Calculated properties

Crystal	System	Theory	Remark	Lattice thermal conductivity at 300 K (free paths limited by boundaries to 20 nm) [W/(m K)]	Lattice thermal conductivity at 300 K (free paths limited by boundaries to 100 nm) [W/(m K)]	Lattice thermal conductivity at 300 K (free paths limited by boundaries to 1000 nm) [W/(m K)]
3C-SiC	vanadium-on-C substitution, charge state +1, 2 unpaired electrons, off-site V resembling a vacancy-interstitial pair, free-carrier scattering neglected, defect concentration 1 × 10²⁰ cm⁻³	PBEsol (partly with r²SCAN force constants) + T-matrix and Boltzmann transport	the same calculation in r2SCAN missed its lab check on dopants that give free carriers; the defect's scattering is probably a little low; leaves out scattering by the defect's spin or reorientation; may not be converged in the phonon mesh; sensitive to a small gap between the defect's levels	24.4	45.3	67.7